Calculated properties

Task: estimate the r²SCAN result for a neutral Fe vacancy (site 1 of 2) in ZnFePO5 (space group P-1) (32-atom cell).
Answer: M_tot per cell 4 Bohr magnetons and maximum spin magnetic moment on a single atom 3.280 Bohr magnetons

Q: What does HSE give for the (010) surface of CaTa2O6 (space group C2/m) (7.6 Å film)?
A: The calculated band gap Eg is 5.35 eV.
Experiment gives bulk CaTa2O6 (phase not stated) a band gap of 4.0 eV.

Q: What does r²SCAN give for ScInLa2Se6 (space group Pm, No. 6)?
A: The mean atomic volume is 28.2 Å3/atom.

Task: estimate the r²SCAN result for a neutral hydrogen interstitial defect in Zr3TiN4 (space group I4/mmm, No. 139) (32-atom cell, chemical potentials of the pure elements).
Answer: ΔEf 1.61 eV

Q: What does DFT-LDA give for a selenium atom occupying a bromine lattice site in CaHSBr (space group P63mc, No. 186) (1 in every 18 substituted) (remark: doubtful: it includes the strain energy of another functional's geometry)?
A: The substitution energy E_sub is 3.13 eV.

Task: estimate the GGA-PBEsol result for neutral aluminum on the arsenic site (next to 1 Al and 3 B) in GaAl2BAs4 (space group R3m, No. 160) (32-atom cell, chemical potentials of the pure elements) (remark: doubtful).
Answer: ΔEf 1.55 eV

Task: estimate the GGA-PBEsol result for a neutral oxygen vacancy (3-fold site) in Sc6ReO12 (space group R-3, No. 148) (periodic cell with 38 atoms) (remark: doubtful: the cell isn't fully relaxed).
Answer: calculated maximum gap around the Fermi energy 2.066 eV and calculated energy gap between occupied and unoccupied states 0.122 eV

Task: estimate the r²SCAN result for FePt2Ni (space group C2/m, No. 12).
Answer: longitudinal wave velocity of the polycrystalline aggregate 4.886 km s⁻¹, polycrystalline transverse sound velocity 2.588 km s⁻¹ and Debye temperature derived from elastic moduli 361.4 K

Task: estimate the rVV10 result for an indium atom occupying a lead lattice site (next to 3 Se) in PbCdSeTe (space group P1, No. 1) (1 in every 9 substituted).
Answer: substitution energy E_sub 0.24 eV

Q: What does HISS give for the (0001) surface of TaNi3 (space group R-3m) (6.4 Å film)?
A: The work function φ is 5.04 eV.

Q: What does GGA-PBEsol give for the (001) surface of ZrCo4P2 (space group P42/mnm) (5.2 Å film)?
A: The DOS near EF (about ±0.2 eV) is 1.260 states/eV per atom, the spin polarization around the Fermi energy is -29.17 % and the maximum spin magnetic moment on a single atom is 0.576 Bohr magnetons.

Task: estimate the PET-OMat-S+D3(BJ) (machine-learned potential) result for a 2D slab of Mg2VI6 (space group P-31m, No. 162) (2L).
Answer: energy of cleavage 0.24 J/m2